DFT (r2SCAN) predicts that As substituting for Si at the 90° Si-core basal Shockley partial in SiC [P6₃mc, No. 186] (4H polytype, Burgers vector 1/3⟨1-100⟩, line along ⟨11-20⟩, glide plane (0001), core structure: glide set, with the double-period reconstruction, one defect per 12.3 Å of line) (remark: this method missed its lab check in Si) has a binding energy to the dislocation (positive if they attract, Fermi level 0.48 eV above the valence band) of 0.95 eV and a binding energy to the dislocation (positive if they attract, Fermi level 2.4 eV above the valence band) of 1.12 eV.
dielectric-dependent r2SCAN hybrid on r2SCAN geometries predicts that Au interstitial at the perfect 60° dislocation in Si [Fd3̄m, No. 227] (Burgers vector 1/2⟨110⟩, line along ⟨110⟩, glide plane (111), core structure: glide set, with a 5/7 ring and its core atoms paired along the line, one defect per 15.4 Å of line) (remark: the same calculation in r2SCAN missed its lab check) has a binding energy to the dislocation (positive if they attract, charge +1) of 1.89 eV.